First-principles data

Within CCSD(T)//ωB97X-D3(BJ), the gas-phase dissociative electron attachment e⁻ + S(OH)(OEt) → S(OH) + OEt⁻ (remark: not checked against measurements) is found to have a thermochemical threshold energy at 0 K of 1.12 eV.
Within r2SCAN-D4//ωB97X-D3(BJ), the polar dissociation of an isolated LaBr2(NH2) molecule to LaBr(NH2)⁺ and Br⁻ by electron impact (remark: not checked against measurements) is found to have a thermochemical threshold energy at 0 K of 6.78 eV.
Within CCSD(T)//ωB97X-D3(BJ), the gas-phase dissociative electron attachment e⁻ + TaCl(NH2) → Ta(NH2) + Cl⁻ (remark: not checked against measurements; a ground state's spin is unsure) is found to have a thermochemical threshold energy at 0 K of 1.43 eV.
dissociative ionization of gaseous GaHF2 into GaF2 + H⁺ + 2 e⁻ by electron impact was studied in ωB97M-V//ωB97X-D3(BJ) (remark: not checked against measurements), where its thermochemical threshold energy at 0 K equals 16.83 eV.
Within ωB97M-V//ωB97X-D3(BJ), e + AlF2Br → Br + AlF2+ + 2e (dissociative ionization, gas phase) (remark: not checked against measurements) is found to have a thermochemical threshold energy at 0 K of 12.84 eV.
the gas-phase dissociative ionization e⁻ + CF3CH2 → CH2=CF2 + F⁺ + 2 e⁻ (parent molecule: 2,2,2-trifluoroethyl radical) was studied in CCSD(T)//ωB97X-D3(BJ) (remark: not checked against measurements), where its thermochemical threshold energy at 0 K equals 19.94 eV.
Within r2SCAN-D4//ωB97X-D3(BJ), the gas-phase dissociative ionization e⁻ + AlH2(NEtMe2) → AlH(NEtMe2) + H⁺ + 2 e⁻ (remark: not checked against measurements) is found to have a thermochemical threshold energy at 0 K of 16.34 eV.
e + MoO2F → O + MoOF+ + 2e (dissociative ionization, gas phase) was studied in CCSD(T)//ωB97X-D3(BJ) (remark: not checked against measurements; some of this molecule's thresholds have a large triples correction), where its thermochemical threshold energy at 0 K equals 14.87 eV.
gas-phase negative ion formation via e⁻ + SiOClBr → SiOCl⁻ + Br was studied in PBE0-D3(BJ)//ωB97X-D3(BJ) (remark: not checked against measurements), where its thermochemical threshold energy at 0 K equals 0.56 eV.
the gas-phase dissociative electron attachment e⁻ + pyrrolidine → C4H8N⁻ (SMILES [CH]1CCCN1) + H was studied in PBE0-D3(BJ)//ωB97X-D3(BJ) (remark: not checked against measurements), where its thermochemical threshold energy at 0 K equals 4.13 eV.
Within PBE0-D3(BJ)//ωB97X-D3(BJ), formation of a rearranged RuH2Cl⁺ ion via e⁻ + RuH2Cl2 → RuH2Cl⁺ + Cl + 2e⁻ in the gas phase (remark: not checked against measurements; a ground state's spin is unsure) is found to have a thermochemical threshold energy at 0 K of 11.96 eV.
Within r2SCAN-D4//ωB97X-D3(BJ), the gas-phase dissociative electron attachment e⁻ + C2F5CH2OH → CF3CF2CH2⁻ (much stretched) + OH (parent molecule: 2,2,3,3,3-pentafluoro-1-propanol) (remark: not checked against measurements) is found to have a thermochemical threshold energy at 0 K of 2.04 eV.
the gas-phase dissociative electron attachment e⁻ + Hf(OMe)3 → Hf(OMe)2 + OCH3⁻ was studied in r2SCAN-D4//ωB97X-D3(BJ) (remark: not checked against measurements), where its thermochemical threshold energy at 0 K equals 3.80 eV.
Within r2SCAN-D4//ωB97X-D3(BJ), the gas-phase dissociative electron attachment e⁻ + acnac → CH3C(O)CHC(CH3)NCH2⁻ + H (parent molecule: the neutral radical of the 4-methylamino-3-penten-2-onato ligand) (remark: not checked against measurements) is found to have a thermochemical threshold energy at 0 K of 1.00 eV.
Within ωB97M-V//ωB97X-D3(BJ), dissociative ionization of gaseous Al(O)H into AlH + O⁺ + 2 e⁻ by electron impact (remark: not checked against measurements) is found to have a thermochemical threshold energy at 0 K of 18.88 eV.
the gas-phase dissociative electron attachment e⁻ + GeCl(OMe) → GeCl + OCH3⁻ was studied in ωB97M-V//ωB97X-D3(BJ) (remark: not checked against measurements), where its thermochemical threshold energy at 0 K equals 2.41 eV.
HfCl3⁻ formation through loss of neutral OH in DEA to gaseous HfCl3(OH) was studied in B2GP-PLYP-D3(BJ)//ωB97X-D3(BJ) (remark: not checked against measurements), where its thermochemical threshold energy at 0 K equals 4.48 eV.
Br–H bond cleavage on electron attachment to gas-phase HBr giving H⁻ and neutral Br was studied in CCSD(T)//ωB97X-D3(BJ) (remark: not checked against measurements), where its thermochemical threshold energy at 0 K equals 2.94 eV.
Within PBE0-D3(BJ)//ωB97X-D3(BJ), the gas-phase ion-pair formation e⁻ + Hf(NMe2)2(OiPr) → Hf(NMe2)(OiPr)⁺ + NMe2⁻ + e⁻ (remark: not checked against measurements) is found to have a thermochemical threshold energy at 0 K of 8.99 eV.
Within B2GP-PLYP-D3(BJ)//ωB97X-D3(BJ), the gas-phase dissociative electron attachment e⁻ + NEt3 → CH3CH2N(CH2)CH2CH3⁻ + CH3 (parent molecule: triethylamine) (remark: not checked against measurements) is found to have a thermochemical threshold energy at 0 K of 3.50 eV.
Within B2GP-PLYP-D3(BJ)//ωB97X-D3(BJ), the gas-phase dissociative electron attachment e⁻ + 1-C4H8 → C2H5 + C2H3⁻ (parent molecule: 1-butene) (remark: not checked against measurements) is found to have a thermochemical threshold energy at 0 K of 3.57 eV.
dissociative ionization of gaseous InFBr into InBr + F⁺ + 2 e⁻ by electron impact was studied in B2GP-PLYP-D3(BJ)//ωB97X-D3(BJ) (remark: not checked against measurements), where its thermochemical threshold energy at 0 K equals 20.03 eV.
gas-phase dissociative attachment (e + Nb(SiH3)Cl4 → SiH3⁻ + NbCl4) was studied in PBE0-D3(BJ)//ωB97X-D3(BJ) (remark: not checked against measurements), where its thermochemical threshold energy at 0 K equals 0.07 eV.
the gas-phase dissociative ionization e⁻ + TaFCl4 → TaCl4 + F⁺ + 2 e⁻ was studied in ωB97M-V//ωB97X-D3(BJ) (remark: not checked against measurements), where its thermochemical threshold energy at 0 K equals 22.70 eV.